In experiments on MnSe (Fm-3m), the cohesive energy is 680 kJ/mol (heats of formation). In experiments on MnSe (cubic, Fm-3m), the density is 5.45 g/cm³ (298 K). Within r2SCAN+rVV10, NiAs-type MnSe (P63/mmc) is found to have a density of 5.72 g/cm³, an energy above competing phases of -199 meV/atom and a cohesive energy of 4.01 eV/atom.
EuPdSi (P2_13) was studied in r²SCAN, where its density equals 7.17 g/cm³, its cohesive energy equals 4.50 eV/atom and its states at Fermi level equals 0.48 per eV per atom.
Within r²SCAN, PbYbS2 (R-3m) is found to have a density of 7.55 g/cm³, an energy above competing phases of 30 meV/atom and a cohesive energy of 4.22 eV/atom.
(C4N2Cl4)(Cl2)2 (P-1) was studied in r2SCAN+D4, where its density equals 2.01 g/cm³ and its energy above competing phases equals 133 meV/atom.
Within r²SCAN, ScPt2Zn (Fm-3m) is found to have a density of 13.11 g/cm³, a cohesive energy of 5.20 eV/atom and a states at Fermi level of 0.45 per eV per atom.
Within r²SCAN, Ba2Zn2GaGe (P-6m2) is found to have a density of 5.38 g/cm³, an energy above competing phases of 31 meV/atom, a cohesive energy of 2.77 eV/atom and a states at Fermi level of 0.41 per eV per atom.
Ba2TaO3N (Immm) was studied in r²SCAN, where its density equals 7.57 g/cm³, its energy above competing phases equals 42 meV/atom and its cohesive energy equals 6.33 eV/atom.
Within r2SCAN+rVV10, Cs2HgCl4 (I4/mmm) is found to have a density of 4.25 g/cm³, an energy above competing phases of -1 meV/atom and a cohesive energy of 2.82 eV/atom.
FeNi5 (P6_322) was studied in r²SCAN, where its density equals 9.01 g/cm³, its cohesive energy equals 4.71 eV/atom and its states at Fermi level equals 0.785 per eV per atom.
Within r2SCAN+U+rVV10, CuVBr4 (Cmcm) is found to have a density of 4.90 g/cm³.
Within r²SCAN, Cs9Ni8O17 (P-1) is found to have a density of 4.22 g/cm³, an energy above competing phases of 13 meV/atom and a cohesive energy of 4.00 eV/atom.
BeSiSe3 (P42/mnm) was studied in r2SCAN+rVV10, where its density equals 4.15 g/cm³, its energy above competing phases equals 22 meV/atom and its cohesive energy equals 4.02 eV/atom.
Na3Co4S8 (P-3m1) (non-spin-polarized) was studied in r²SCAN, where its density equals 3.66 g/cm³, its cohesive energy equals 3.79 eV/atom and its states at Fermi level equals 0.77 per eV per atom.
In the lab, CuAlS2 (I-42d) shows a density of 3.45 g/cm³. chalcopyrite CuAlS2 was studied in r2SCAN+rVV10, where its density equals 3.53 g/cm³, its energy above competing phases equals -53 meV/atom and its cohesive energy equals 4.48 eV/atom.
Fe2Cr4TeS7 (R3m) was studied in r²SCAN, where its density equals 4.32 g/cm³ and its cohesive energy equals 4.13 eV/atom.
Within r²SCAN, CuMo2Cl7 (P2_1/m) is found to have a density of 3.18 g/cm³, an energy above competing phases of 26 meV/atom and a cohesive energy of 3.49 eV/atom.
Within PBE, Mn5Pd14 (C2/m) is found to have a density of 9.90 g/cm³, a cohesive energy of 3.91 eV/atom and a states at Fermi level of 0.96 per eV per atom.
Within r²SCAN, LiB3 (R-3m) is found to have a density of 1.81 g/cm³, an energy above competing phases of 44 meV/atom and a cohesive energy of 5.27 eV/atom.
Within r2SCAN+rVV10, AgBaScSe3 (Cmcm) is found to have a density of 5.81 g/cm³, an energy above competing phases of 20 meV/atom and a cohesive energy of 4.62 eV/atom.
Within PBE, RbLuSe2 (R-3m) is found to have a density of 5.78 g/cm³, an energy above competing phases of -152 meV/atom and a cohesive energy of 4.23 eV/atom.
Within r²SCAN, LiCr5Se8 (C2/m) is found to have a density of 5.22 g/cm³, an energy above competing phases of 42 meV/atom and a cohesive energy of 3.68 eV/atom.
YCo4Cu (P-3m1) was studied in r²SCAN, where its density equals 7.78 g/cm³, its energy above competing phases equals 69 meV/atom, its cohesive energy equals 4.53 eV/atom and its states at Fermi level equals 0.96 per eV per atom.
Mg4ZnO5 (C2/m) was studied in r²SCAN, where its density equals 4.30 g/cm³, its energy above competing phases equals 18 meV/atom and its cohesive energy equals 4.94 eV/atom.
ZnCr2TeSe3 (Imm2) was studied in r²SCAN, where its density equals 5.72 g/cm³, its energy above competing phases equals 21 meV/atom and its cohesive energy equals 3.37 eV/atom.
In experiments on AgAsS2 (smithite, C2/c), the density is 4.88 g/cm³ (directly measured on mineral). AgAsS2 (Cc) was studied in r²SCAN, where its density equals 4.78 g/cm³, its energy above competing phases equals 22 meV/atom and its cohesive energy equals 3.07 eV/atom.
When MnO2 (phase not stated) is measured, the cohesive energy is 4.5 eV per atom. When MnO2 (pyrolusite, P42/mnm) is measured, the density is 5 g/cm³ (specific gravity). MnO2 (P-3m1) was studied in PBE, where its density equals 5.11 g/cm³, its energy above competing phases equals 66 meV/atom and its cohesive energy equals 4.99 eV/atom.
Within r²SCAN, CeNiAl4Ge2 (R-3m) is found to have a density of 4.90 g/cm³, an energy above competing phases of -24 meV/atom, a cohesive energy of 4.39 eV/atom and a states at Fermi level of 0.45 per eV per atom.
Ca3ZnAlAs4 (C2) was studied in r²SCAN, where its density equals 3.95 g/cm³, its energy above competing phases equals 77 meV/atom, its cohesive energy equals 3.54 eV/atom and its states at Fermi level equals 0.51 per eV per atom.
Within r2SCAN+rVV10, NaMn2AsTe (I4mm) is found to have a density of 4.62 g/cm³ and a cohesive energy of 3.34 eV/atom.
LiSrP (P6_3/mmc) was studied in r²SCAN, where its density equals 3.13 g/cm³, its energy above competing phases equals -69 meV/atom and its cohesive energy equals 3.41 eV/atom.
Ta3ReOs4B2 (P4/mbm) was studied in PBE, where its density equals 18.18 g/cm³, its cohesive energy equals 8.24 eV/atom and its states at Fermi level equals 0.30 per eV per atom.
RbHgF4 (Cmmm) was studied in r²SCAN, where its density equals 5.56 g/cm³, its energy above competing phases equals 39 meV/atom and its cohesive energy equals 2.67 eV/atom.